First-principles data

Y5CuAgBi [Fmmm]
functional: DFT-PBEsol
volume: 25.7 Å³/atom

FeN2Si [Pna21]
functional: DFT (r2SCAN)
bulk modulus: 205 GPa

GaIn3O6 [Pna21], (120) face
functional: DFT (r2SCAN)
surface energy: 1.34 J/m2

GaNi2Sb [Cmcm]
functional: DFT (r2SCAN)
calculated band gap: 0.00 eV

BiLaO6SrZn [P21]
functional: hybrid DFT (HSE06)
calculated band gap: 2.41 eV

CuNaS4SiZn [I-4], (100) face
functional: DFT (r2SCAN)
surface energy: 0.39 J/m2

Ca16PtS15 [Im-3m]
functional: DFT (r2SCAN)
volume: 23.2 Å³/atom

O8Pb2SrV2 [R-3m]
functional: hybrid DFT (HSE06)
calculated least direct gap: 4.59 eV
calculated band gap with spin-orbit coupling: 4.14 eV

C3Tc2Zr2 [C2/m], (31-1) face
functional: RPBE
remark: on (31−1), C next to C and Tc, O to Tc and Zr
energy of CO's fragments side by side in RPBE: -1.11 eV

C3CaO6Ti6 [P-31m], helium interstitial
functional: DFT (r2SCAN)
binding energy of one added He atom: -0.30 eV
volume that one added He atom takes up: 2.4 Å³
change of the cell's net moment with one He atom added: 0.00 μB

Sr3AlHO4 [I4/mcm]
functional: DFT (r2SCAN)
magnetic moment: 0.00 μB/atom

In26P26SeTc [F-43m]
functional: r²SCAN+rVV10
volume: 25.4 Å³/atom

B4Ga2Ti3 [P-6m2]
functional: DFT-PBEsol
calculated band gap: 0.00 eV

AuO13P5 [Cc], hydrogen interstitial
functional: the study of a defect (r²SCAN+rVV10, against HSE06's band edges)
defect's formation energy in mid-gap, under the growth that favours it: 1.34 eV

SrSi4O9 [P-6c2]
functional: DFT (r2SCAN)
calculated band gap: 5.13 eV

Ba2HoGaSe5 [Cmc21]
functional: hybrid DFT (HSE06)
remark: 4f levels left out
calculated band gap: 1.98 eV

ReSiW2 [P4/nmm]
functional: DFT (r2SCAN)
volume: 14.7 Å³/atom

Pt8Zn [I4/mmm], (100) face
functional: DFT (r2SCAN)
surface energy: 1.95 J/m2

AsHf4N4Te [P-3m1], (0001) face
functional: DFT (r2SCAN)
work function: 5.36 eV

Sc3WRe5 [Imma], (011) surface
functional: DFT (r2SCAN)
work function: 3.84 eV

Ga2Pt3Si4 [P-3m1], (0001) face
functional: DFT (r2SCAN)
work function: 4.62 eV

Bi8CsORu2Ti18 [P-3m1], face: (0 0 1)
functional: a learned potential, on slabs that it relaxed and DFT didn't
mean surface energy of the equilibrium shape, from slabs that a learned potential relaxed and DFT didn't: 0.55 J/m²
share of the equilibrium shape on its main form of face, from slabs that a learned potential relaxed and DFT didn't: 70 %
flatness of the equilibrium shape, from slabs that a learned potential relaxed and DFT didn't: 4.6
elongation of the equilibrium shape, from slabs that a learned potential relaxed and DFT didn't: 1
sphericity of the equilibrium shape, from slabs that a learned potential relaxed and DFT didn't: 0.64
share of the equilibrium shape on {001}, from slabs that a learned potential relaxed and DFT didn't: 70 %

S2Sr3Te [Immm]
functional: r²SCAN+rVV10
density: 4.13 g/cm³
energy above competing phases: 55 meV/atom
cohesive energy: 4.70 eV/atom

Ba4Ir3O12 [R-3m]
functional: DFT (r2SCAN)
shear modulus: 14 GPa
Young's modulus: 40 GPa

HO2Tl [Cmc21], scheme: MBD-FI, parts: layers
functional: HSE06 without dispersion (on r²SCAN+rVV10's structures)
exfoliation energy in HSE06 without a dispersion term: 31.6 meV/Å²

GaO3Sc [Pnma]
functional: DFT (r2SCAN)
magnetic moment: 0.00 μB/atom

alpha-aluminium sulphide, NSP calculation
functional: hybrid DFT (HSE06)
volume: 22.1 Å³/atom

OsAlSb [Cmce], (221) surface
functional: r²SCAN+rVV10
remark: perhaps lowered by a distortion
surface energy: 1.07 J/m2

orthorhombic CaNbO3
functional: DFT (r2SCAN)
surface energy of the lowest termination of the easiest face: 0.35 J/m²
work function of the lowest termination of the easiest face: 2.46 eV

K4O13W4 [P4/mmm]
functional: DFT (r2SCAN)
volume: 13.2 Å³/atom

Co4LiO8 [F-43m]
functional: DFT (r2SCAN)
largest atomic moment: 0.49 μB
magnetisation: 0.28 T
size of the spin polarisation at Fermi level: 100 %
lead of parallel spins over the best other order: 17.2 meV per magnetic atom

Ag2Hg2SiSe3S2 [C2]
functional: DFT (r2SCAN)
energy above competing phases: 40 meV/atom